Calculated properties

Q: What does DFT (r2SCAN) give for Mg on Al's site next to interstitial H in rhombohedral LaAlO3 (R-3c) (charge 0, atom: O with 1 H at 0.99 Å, 1 Al at 1.90 Å, 1 Mg at 2.10 Å and 4 La at 2.56 to 2.98 Å, 1.0 Å from the defect)?
A: The Bader charge of O (ground state) is -1.46 e and the change in the Bader charge of O (from the perfect crystal) is 0.09 e.

Q: What does DFT (r2SCAN) give for the Ta_Zr-V_O associate in baddeleyite (ZrO2) (-3 charge state, on the oxygen site with 3 zirconium neighbors between 2.05 and 2.16 Å)?
A: The Bader charge of O (one atom 3.2 Å from the defect's centre) is -1.38 e, the Bader charge of Zr (one atom 3.3 Å from the defect's centre) is 2.51 e, the Bader charge of O (mean over 2 atoms 3.4 Å from the defect's centre) is -1.32 e, the Bader charge of O (mean over 3 atoms 3.6 Å from the defect's centre, the lower in value of 2 sorts there) is -1.38 e, the Bader charge of O (mean over 2 atoms 3.6 Å from the defect's centre, the higher in value of 2 sorts there) is -1.32 e and the Bader charge of Zr (one atom 3.9 Å from the defect's centre) is 2.64 e.

Q: What does r2SCAN on r2SCAN+rVV10 geometries give for a surface O atom (bonded to H and 2 Hf, and to Sn of the adsorbate; 0.3 Å above the adsorbate-free surface's top heavy atom) beside reacted Sn(NMe2)4 (turned into C8H25N4Sn (with H from the slab, on Hf and O)) on hydroxylated monoclinic HfO2(001), with 7.6 bridging OH per nm² (coverage 0.95 per nm²) (remark: other products may be lower)?
A: The Bader charge of O (ground state) is -1.34 e and the Bader charge of O (with the core hole, counting its charge) is -0.85 e.

Q: What does r2SCAN on r2SCAN+rVV10 geometries give for a surface O atom (bonded to H and Al, and to Hf of the adsorbate; donating an H bond to N; 0.5 Å below the adsorbate-free surface's top heavy atom) beside intact adsorbed Hf(NEt2)4 on amorphous Al2O3 with 7.2 OH per nm² (coverage 0.45 per nm²) (remark: one small patch, and a learned potential made the glass; the surface is metastable, as it has a lower form; at best metastable, as a reacted form is lower)?
A: The Bader charge of O (ground state) is -1.48 e and the Bader charge of O (with the core hole, counting its charge) is -0.90 e.

Task: estimate the r2SCAN on r2SCAN+rVV10 geometries result for an O atom (in C11H10Co2O5; bonded to C; one of 5 alike) of the adsorbed product of the step CCTBA → CO* + C11H10Co2O5* (CCTBA dissociates at its Co-C bond) on clean Al(111) surface (surface coverage 0.91 nm⁻²) (remark: the product may have lower forms).
Answer: Bader charge of O (ground state) -1.20 e, Bader charge of O (with the core hole, counting its charge) -0.76 e, adsorbate's gain of Bader electrons with the core hole (which overstates the charge transfer) 0.82 and range of the initial-state O 1s shifts over the like atoms (highest less lowest) 0.81 eV

Q: What does DFT (r2SCAN) give for the Hf_Ga-In_Ga associate in beta-Ga2O3 (charge +1, on the Ga site with 6 O at 1.94 to 2.07 Å, atom: O with 2 Ga at 1.88 to 2.12 Å, 1 Hf at 2.15 Å and 1 In at 2.19 Å, 2.1 Å from the defect)?
A: The Bader charge of O (ground state) is -1.33 e and the change in the Bader charge of O (from the perfect crystal) is -0.02 e.

Q: What does r2SCAN on r2SCAN+rVV10 geometries give for an O atom (in C5H7O2; bonded to C, and to C of the surface) of reacted acetylacetone (enol) (split into C5H7O2 (on C) and H (on C)) on bare (100) face of diamond, reconstructed 2×1 with symmetric dimers (surface coverage 0.99 nm⁻²) (remark: other products may be lower)?
A: The Bader charge of O (ground state) is -1.12 e, the Bader charge of O (with the core hole, counting its charge) is -0.65 e and the adsorbate's gain of Bader electrons with the core hole (which overstates the charge transfer) is 0.32.

Q: What does r2SCAN on r2SCAN+rVV10 geometries give for a surface O atom (bonded to H and La, and to Al of the adsorbate; 0.2 Å above the adsorbate-free surface's top heavy atom) beside the adsorbed product of the step O-H* + O-AlMe2* → (O)2AlMe* + CH4 (earlier: AlMe3 monomer binds at O-H and loses Me as CH4) on hydroxylated hexagonal La2O3(0001), with 10.0 OH per nm² (coverage 0.83 per nm²) (remark: one of several forms of this termination; the surface is metastable, as it has a lower form; the product may have lower forms)?
A: The Bader charge of O (ground state) is -1.46 e.

Task: estimate the DFT (r2SCAN) result for an O atom (bonded to 2 Zr at 2.06 to 2.49 Å and 2 Hf at 2.16 to 2.23 Å; 2.3 Å from the defect's centre; 4.3 Å into the orthorhombic Hf0.5Zr0.5O2 from the electrode's outer plane that the polarization points towards) at an O vacancy (2.1 Å into the orthorhombic Hf0.5Zr0.5O2 from the electrode's outer plane that the polarization points towards) in a stack of metal–insulator–metal stack of o-Hf0.5Zr0.5O2 and two W(001) contacts, enriched in oxygen by 6.0 atoms per nm² (remark: one small model of the interface; the stack has a lower, rebuilt form).
Answer: Bader charge of O (ground state) -1.39 e and gain of electrons on the atom with a core hole (in the bands within about 1 eV of the Fermi level) 0.00

Q: What does r2SCAN on r2SCAN+rVV10 geometries give for a surface O atom (bonded to H and In, and to Ga of the adsorbate; 0.8 Å above the adsorbate-free surface's top heavy atom) beside the adsorbed product of the step O-H* + GaEt3 → O-GaEt2* + C2H6 on hydroxylated bixbyite In2O3(111), with 3.4 bridging OH per nm² (coverage 0.56 per nm²) (remark: the product may have lower forms)?
A: The Bader charge of O (ground state) is -1.27 e and the Bader charge of O (with the core hole, counting its charge) is -0.99 e.

Q: What does DFT (r2SCAN) give for La on Zr's site next to Sc on Hf's site in HfZrO4 (Pc) (polar orthorhombic phase, Hf and Zr in alternate (001) planes, charge 0)?
A: The Bader charge of O (one atom 4.0 Å from the defect's centre) is -1.33 e, the Bader charge of O (one atom 4.2 Å from the defect's centre) is -1.33 e, the Bader charge of Hf (one atom 4.7 Å from the defect's centre) is 2.64 e and the Bader charge of O (one atom 5.3 Å from the defect's centre) is -1.36 e.

Task: estimate the r2SCAN on r2SCAN+rVV10 geometries result for an O atom (bonded to C and Ti) of intact adsorbed Ti(OiPr)4 on bare (010) surface of NiSi (space group Pnma, b < a and b < c) (surface coverage 0.44 nm⁻²) (remark: the thin slab distorts; the surface is metastable, as it has a lower form; partly dissociated, with a bond stretched by over 18%).
Answer: Bader charge of O (ground state) -1.12 e, Bader charge of O (with the core hole, counting its charge) -0.71 e and adsorbate's gain of Bader electrons with the core hole (which overstates the charge transfer) 0.68

Q: What does r2SCAN on r2SCAN+rVV10 geometries give for an O atom (bonded to O, and to N of the surface) of intact adsorbed O3 on clean (10-10)-oriented GaN surface (surface coverage 1.01 nm⁻²) (remark: at best metastable, as a reacted form is lower)?
A: The Bader charge of O (ground state) is -0.28 e.

Q: What does r2SCAN on r2SCAN+rVV10 geometries give for a surface O atom (bonded to Ti, and to Ti of the adsorbate; 0.1 Å below the adsorbate-free surface's top heavy atom; one of 2 alike) beside the adsorbed product of the step (O)2Ti(OiPr)2* + H2O → (O)2Ti(OH)(OiPr)* + iPrOH (earlier: Ti(OiPr)4 binds at O-H and loses OiPr as iPrOH, then the grafted group loses OiPr as iPrOH to another O-H) on TiO2(001) (anatase, hydroxylated, terminal OH at 4.7 nm⁻²) (surface coverage 0.78 nm⁻²) (remark: the real surface's full reconstruction is left out; the product may have lower forms)?
A: The Bader charge of O (ground state) is -1.10 e and the Bader charge of O (with the core hole, counting its charge) is -0.69 e.

Q: What does DFT (r2SCAN) give for the P_Si-V_O associate in zircon-type HfSiO4 (defect charge of +1)?
A: The Bader charge of O (one atom 1.8 Å from the defect's centre) is -1.47 e, the Bader charge of O (mean over 2 atoms 2.1 Å from the defect's centre) is -1.45 e, the Bader charge of Hf (one atom 2.6 Å from the defect's centre) is 2.71 e, the Bader charge of Hf (one atom 2.8 Å from the defect's centre) is 2.69 e, the Bader charge of O (mean over 2 atoms 2.9 Å from the defect's centre) is -1.48 e and the Bader charge of O (mean over 3 atoms 3.0 Å from the defect's centre) is -1.48 e.

Task: estimate the DFT (r2SCAN) result for the Sc_Ce-V_O associate in ceria (CeO2) (charge +1, atom: O with 4 Ce at 2.32 to 2.38 Å, 4.5 Å from the defect).
Answer: Bader charge of O (ground state) -1.18 e and change in the Bader charge of O (from the perfect crystal) 0.01 e

Task: estimate the r2SCAN on r2SCAN+rVV10 geometries result for a surface O atom (bonded to Si, and to Ni of the adsorbate; accepting an H bond from O; level with the adsorbate-free surface's top heavy atom) beside the adsorbed product of the step O-Ni(C5H5)* + H2S → O-Ni(SH)* + CpH (earlier: NiCp2 binds at O-H and loses Cp as CpH) on (101)-oriented α-cristobalite SiO2 with a single-silanol surface concentration of 4.9 × 10¹⁴ cm⁻² (surface coverage 0.61 nm⁻²) (remark: the product may have lower forms).
Answer: Bader charge of O (ground state) -1.42 e, Bader charge of O (with the core hole, counting its charge) -0.83 e, local spin moment of O (ground state) 0.11 μB and local spin moment of O (with the core hole) 0.01 μB

Q: What does r2SCAN on r2SCAN+rVV10 geometries give for a surface O atom (bonded to H and Zn, and to In of the adsorbate; donating an H bond to O; 0.6 Å above the adsorbate-free surface's top heavy atom) beside the adsorbed product of the step O-H* + In(NMe2)3 → O-In(NMe2)2* + HNMe2 on hydroxyl-covered wurtzite-type ZnO(0001) bearing 5.6 bridge-bonded OH groups per square nanometer (surface coverage 0.92 nm⁻²) (remark: the slab has an unscreened polarization field; the product may have lower forms)?
A: The Bader charge of O (ground state) is -1.33 e and the Bader charge of O (with the core hole, counting its charge) is -0.88 e.

Task: estimate the DFT (r2SCAN) result for an O atom (bonded to 1 Si at 1.75 Å and 3 Hf at 2.17 to 2.35 Å; bonded to the added Si; 4.1 Å into the monoclinic HfO2(010) from the electrode's outer plane) at Si on Hf's site (3.2 Å into the monoclinic HfO2(010) from the electrode's outer plane) in a stack of monoclinic HfO2(010) sandwiched between Pt(111) electrodes (remark: one small model of the interface; atoms move off their sites).
Answer: Bader charge of O (ground state) -1.53 e and gain of electrons on the atom with a core hole (in the bands within about 1 eV of the Fermi level) 0.00

Q: What does DFT (r2SCAN) give for an O atom (bonded to 3 Ti at 2.20 to 2.27 Å and 2 Zr at 2.30 to 2.37 Å; 3.0 Å from the defect's centre; 1.4 Å outside the electrode's outer plane that the polarization points away from) at N on O's site (1.3 Å outside the electrode's outer plane that the polarization points away from) in a stack of o-phase Hf0.5Zr0.5O2 MIM stack (TiN(111) electrodes, O excess of 5.6 atoms nm⁻²) (remark: one small model of the interface; the oxide has a head-to-head domain wall)?
A: The Bader charge of O (ground state) is -1.43 e.

Q: What does DFT (r2SCAN) give for the F_O-Y_Zr associate in zircon (ZrSiO4) (charge 0, atom: O with 1 Si at 1.61 Å, 1 Zr at 2.20 Å and 1 Y at 2.22 Å, 2.2 Å from the defect)?
A: The Bader charge of O (ground state) is -1.50 e and the change in the Bader charge of O (from the perfect crystal) is -0.02 e.

Task: estimate the r2SCAN on r2SCAN+rVV10 geometries result for an O atom (in OH; bonded to H, and to 2 Si of the surface) of reacted H2O2 (split into 2 × OH (on Si)) on Si0.5Ge0.5(100)(2×1) surface with one chlorine atom bonded to each end of every dimer (surface coverage 0.82 nm⁻²) (remark: one random arrangement of the alloy; other products may be lower).
Answer: Bader charge of O (ground state) -1.54 e, Bader charge of O (with the core hole, counting its charge) -0.96 e and adsorbate's gain of Bader electrons with the core hole (which overstates the charge transfer) 0.27

Task: estimate the DFT (r2SCAN) result for an O atom (bonded to 4 Hf at 2.11 to 2.37 Å; 3.7 Å from the defect's centre; 4.3 Å into the monoclinic HfO2(001) from the electrode's outer plane) at H on O's site (1.6 Å into the monoclinic HfO2(001) from the electrode's outer plane) in a stack of Ti3AlC(001)/monoclinic HfO2(001)/Ti3AlC(001) (remark: one small model of the interface; the stack's own moments are left out).
Answer: Bader charge of O (ground state) -1.38 e and gain of electrons on the atom with a core hole (in the bands within about 1 eV of the Fermi level) 0.01